First-principles data

When MgZnW2O8 (P2) (+3% biaxial strain in the (001) plane) is calculated with PET-OMAD-S (machine-learned potential), the average volume per atom is 11.4 A^3/atom. We ran PBEsol on PbHfO2S (Pmm2) (at 8 GPa) and found that its largest O–ligand distance in the first coordination shell is 2.017 Å and its dilatation ΔV/V is -5.492 %. We ran PBEsol on K2ClBr (P4/mmm, no. 123) and found that its average volume per atom is 33.0 A^3/atom. We ran PBE on TiN (Fm-3m) (on the lattice of ZrN) and found that its C44 is 121.7 GPa, its isotropic Poisson ratio (VRH) is 0.148, its polycrystalline P-wave velocity is 6.606 km/s, its aggregate shear-wave velocity V_S is 4.248 km/s and its θ_D from elastic constants is 604.5 K. As measured, unstrained TiN (B1, Fm-3m) has a Debye temperature of 636 K (calorimetric, computed per mole of metal atoms only, low-temperature specific heat). As measured, unstrained TiN (cubic, Fm-3m) has a Poisson's ratio of 0.19.